Calculated properties

We ran LAK on r2SCAN geometries on the nearest metal to an H on metal at interstitial H (charge -1) in amorphous InGaZnO4 (cooled at 270 K/ps) (remark: such values missed their lab check, which had only other elements; a learned potential made the glass; some sites include a lasting rearrangement of the glass; most sites probably have a lower form) and found that its site-averaged magnitude of C_Q for ¹¹⁵In (6 sites with In in that position) is 315 MHz, its lower end of the range of ¹¹⁵In C_Q magnitudes at 6 indium sites is 160 MHz, its largest ¹¹⁵In NMR quadrupolar coupling magnitude C_Q among 6 sites where the atom in question is indium is 480 MHz and its ¹¹⁵In C_Q magnitude std. dev. (1σ, 6 In sites) is 109 MHz.